Calculated properties

| Formula | Space group | Case | Theory | Remark | Result |
|---|---|---|---|---|---|
| a-InGaZnO (In:Ga:Zn = 1:1:4) | - | Zn atom (with a share of the trapped electrons; neighbours O at 2.00, 2.01 and 2.03 Å; nearest metal Zn at 2.61 Å; 1.9 Å from the defect) at an O vacancy (charge 0; the missing O was bonded to 4 Zn; nearest metals Zn at 1.6 Å, Zn at 1.9 Å, Zn at 1.9 Å, Zn at 3.0 Å and In at 3.6 Å) | LAK ΔSCF on r2SCAN geometries | not checked against measurements; a learned potential made the glass | core-level Zn 2p binding-energy shift (relative to its element's mean in the defect-free film) -0.02 eV |
| a-Al₂O₃ on a-In₃GaZn₂O₈ | - | Zn atom (bonded to 3 O at 1.92 to 2.06 Å, 1 Zn at 2.44 Å and 1 In at 2.95 Å; 1.5 Å from the defect's centre; 5.4 Å into the amorphous In3GaZn2O8 from the interface) at an O vacancy (charge 0; 5.2 Å into the amorphous In3GaZn2O8 from the interface) in a stack | PBEsol ΔSCF on HSE06 geometries | atoms' shifts narrowly missed their lab check; one small model of the interface | core-level Zn 2p binding-energy shift (relative to the mean line inside the amorphous In3GaZn2O8 without the defect) 0.23 eV; initial-state part of the Zn 2p shift (relative to the mean line inside the amorphous In3GaZn2O8 without the defect) 0.90 eV; final-state (screening) part of the Zn 2p shift (relative to the mean line inside the amorphous In3GaZn2O8 without the defect) -0.67 eV |
| amorphous InGaZnO₄ with a low mass density of 5.53 g cm⁻³ | - | Zn atom (neighbours O at 1.91, 1.99 and 2.06 Å; H at 1.63 Å; nearest metal Zn at 2.71 Å; 1.63 Å from the defect) at an O vacancy holding one H (charge -1; as H on metal; the missing O was bonded to 3 In and 1 Zn; nearest metals Zn at 2.1 Å, In at 2.3 Å, In at 2.5 Å, In at 2.5 Å and In at 2.8 Å) | HSE06 ΔSCF on r2SCAN geometries | not checked against measurements; a learned potential made the glass; it may ionize in a larger cell; metals trap two of the electrons, and in HSE06 such forms are almost never as stable as charge +1; without the cell's charged background, about 0.2 eV higher per unit of positive charge | core-level Zn 2p binding-energy shift (relative to its element's mean in the defect-free film) 0.24 eV |
| a-Al₂O₃ on a-InGaZn₄O₇ | - | Zn atom (bonded to 3 O at 1.97 to 2.16 Å and 1 Zn at 2.81 Å; 1.8 Å from the defect's centre; 2.9 Å into the amorphous InGaZn4O7 from the interface) at an O vacancy (charge 0; 2.2 Å into the amorphous InGaZn4O7 from the interface) in a stack | HSE06 ΔSCF | atoms' shifts narrowly missed their lab check; one small model of the interface | core-level Zn 2p binding-energy shift (relative to the mean line inside the amorphous InGaZn4O7 without the defect) 0.56 eV |
| a-In-Zn-O (cation ratio In:Zn = 1:1) | - | Zn atom (with a share of the trapped electrons; neighbours O at 1.92 and 2.06 Å; nearest metal Zn at 2.54 Å; 2.66 Å from the defect) at an O vacancy holding one H (charge -1; as H on metal; the missing O was bonded to 1 In and 3 Zn; nearest metals Zn at 2.2 Å, Zn at 2.2 Å, Zn at 2.2 Å, In at 2.3 Å and Zn at 2.7 Å) | LAK ΔSCF on r2SCAN geometries | not checked against measurements; a learned potential made the glass; it may ionize in a larger cell; metals trap two of the electrons, and in HSE06 such forms are almost never as stable as charge +1; without the cell's charged background, about 0.2 eV higher per unit of positive charge | core-level Zn 2p binding-energy shift (relative to its element's mean in the defect-free film) 0.48 eV |
| amorphous In-Zn oxide (In:Zn = 1:2) | - | Zn atom (neighbours O at 1.94, 2.03, 2.08, 2.11 and 2.16 Å; nearest metal Zn at 2.68 Å; 2.79 Å from the defect) at interstitial H (charge +1; as a hydroxyl; nearest metals Zn at 2.2 Å, In at 2.5 Å, In at 2.7 Å, Zn at 2.8 Å and Zn at 2.9 Å) | LAK ΔSCF on r2SCAN geometries | not checked against measurements; a learned potential made the glass; without the cell's charged background, about 0.2 eV higher per unit of positive charge | core-level Zn 2p binding-energy shift (relative to its element's mean in the defect-free film) 0.00 eV |
| a-In-Zn-O (cation ratio In:Zn = 1:5) | - | Zn atom (with a share of the trapped electrons; neighbours O at 1.96, 1.96 and 2.13 Å; nearest metal In at 2.61 Å; 4.0 Å from the defect) at interstitial H (charge -1; as a hydroxyl; nearest metals Zn at 2.3 Å, Zn at 2.3 Å, Zn at 2.5 Å, Zn at 2.5 Å and In at 2.6 Å) | LAK ΔSCF on r2SCAN geometries | not checked against measurements; a learned potential made the glass; it may ionize in a larger cell; metals trap two of the electrons, and in HSE06 such forms are almost never as stable as charge +1; without the cell's charged background, about 0.2 eV higher per unit of positive charge | core-level Zn 2p binding-energy shift (relative to its element's mean in the defect-free film) 0.04 eV |
| a-InGaZnO (In:Ga:Zn = 3:1:1) | - | metal atom (of those within 4 Å) whose 1s level changes most at an O vacancy (charge +2) | HSE06 ΔSCF on r2SCAN geometries | not checked against measurements; a learned potential made the glass; without the cell's charged background, about 0.2 eV higher per unit of positive charge; some sites include a lasting rearrangement of the glass | core-level Zn 2p binding-energy shift (relative to its element's mean in the defect-free film, mean over 8 sites where that is Zn) 0.64 eV; core-level Zn 2p binding-energy shift (relative to its element's mean in the defect-free film, lowest of 8 sites where that is Zn) 0.13 eV; core-level Zn 2p binding-energy shift (relative to its element's mean in the defect-free film, highest of 8 sites where that is Zn) 1.05 eV; core-level Zn 2p binding-energy shift (relative to its element's mean in the defect-free film, mean over the 3 sites where it's bonded to 3 O) 0.79 eV; core-level Zn 2p binding-energy shift (relative to its element's mean in the defect-free film, mean over the 5 sites where it's bonded to 4 O) 0.56 eV |
| a-Ga-Zn-O (cation ratio Ga:Zn = 1:1) | - | Zn atom (neighbours O at 1.94, 1.97 and 2.03 Å; H at 1.72 Å; nearest metal Ga at 2.76 Å; 1.72 Å from the defect) at an O vacancy holding one H (charge +1; as H on metal; the missing O was bonded to 1 Ga and 3 Zn; nearest metals Zn at 1.9 Å, Zn at 1.9 Å, Ga at 2.0 Å, Zn at 2.4 Å and Zn at 3.7 Å) | LAK ΔSCF on r2SCAN geometries | not checked against measurements; a learned potential made the glass; without the cell's charged background, about 0.2 eV higher per unit of positive charge | core-level Zn 2p binding-energy shift (relative to its element's mean in the defect-free film) 0.65 eV |
| beta-gallium oxide | C2/m | O-site vacancy neighboring a Zn dopant on a Ga site, charge +1, on the O site with 3 Ga at 1.84 to 1.94 Å and the Ga site with 4 O at 1.84 to 1.87 Å, atom: Zn with 3 O at 1.84 to 1.86 Å, part of the defect | HSE06 ΔSCF on r2SCAN geometries | such values missed their lab check, which had only other elements | core-level Zn 2p binding-energy shift (relative to Zn on Ga's site at charge -1) 1.73 eV |
| a-InGaZnO (In:Ga:Zn = 2:1:3) | - | Zn atom (neighbours O at 1.86, 2.00, 2.05 and 2.06 Å; nearest metal Zn at 2.92 Å), defect-free, melt-quenched sample 6 | HSE06 ΔSCF on r2SCAN geometries | not checked against measurements; a learned potential made the glass | core-level Zn 2p binding-energy shift (relative to its element's mean in the defect-free film) 0.33 eV |
| amorphous Al2O3 on amorphous InGaZnO4 | - | Zn atom (bonded to 1 H at 1.79 Å and 3 O at 1.90 to 2.04 Å; bonded to the added H; 1.7 Å into the amorphous InGaZnO4 from the interface) at an O vacancy with added 2 H (charge +2; 1.7 Å into the amorphous InGaZnO4 from the interface) in a stack | PBEsol ΔSCF on HSE06 geometries | atoms' shifts narrowly missed their lab check; one small model of the interface | core-level Zn 2p binding-energy shift (relative to the same atom without the defect) 0.82 eV; initial-state part of the Zn 2p shift (relative to the same atom without the defect) 1.07 eV; final-state (screening) part of the Zn 2p shift (relative to the same atom without the defect) -0.25 eV |